Within harmonic transition-state theory on r2SCAN+rVV10//rev-vdW-DF2, the ligand dissociation step on Rh(100) (BH2OC(CF3)(CHC(CF3)(O))* → hfac* + BH2*) (hfac: hexafluoroacetylacetonate) (remark: the same calculation in rev-vdW-DF2 missed its lab check on barriers) is found to have a log10 of the backward rate constant in s⁻¹ (300 °C, per site at unit coverages) of -0.1 and a log10 of the reaction probability per collision from the gas (300 °C) of 0.0.